Task: estimate the r2SCAN result for S replacing N paired with a H interstitial in alpha-GaN (charge 0, atom: Ga with 1 H at 1.61 Å, 3 N at 1.95 to 1.96 Å and 1 S at 2.35 Å, 1.6 Å from the defect).
Answer: Ga Bader charge q (ground state) 1.55 e and change in Ga Bader charge relative to the perfect crystal -0.06 e